* trigonal TiCoNi2Al2 in P3m1, +2% (0001) biaxial strain: WC calculated band gap 0.00 eV
* rhombohedral Ni3O2 in R-3m: PET-MAD-S 1.6 (machine-learned potential) volume 10.8 Å³ per atom